First-principles data

am-SiO2 with a surface OH concentration of 4.1 per nm², C atom (in C3H8HfN; bonded to 2 H, N and C) of the adsorbed product of the step O-H* + (O)2Hf(NEtMe)2* → (O)3Hf(NEtMe)* + HNEtMe (earlier: Hf(NEtMe)4 binds at O-H and loses NEtMe as HNEtMe, then the grafted group loses NEtMe as HNEtMe to another O-H), areal coverage of 0.69 per square nanometer by PBEsol ΔSCF on r2SCAN+rVV10 geometries (remark: its lab check passed, but had no case like this; one small patch, and a learned potential made the glass; the surface is metastable, as it has a lower form; the product may have lower forms) → carbon 1s ionisation energy referred to the adsorbate-free surface's vacuum level after calibration against a single measured line 291.35 eV